DFT results

F diffusion along the Σ9 (114)[1-10] symmetric tilt grain boundary in fcc Ir by RPBE (remark: the same calculation in r2SCAN missed its lab check) => ΔE for moving the solute from its most stable bulk Ir site to the segregation site (negative = downhill) -1.54 eV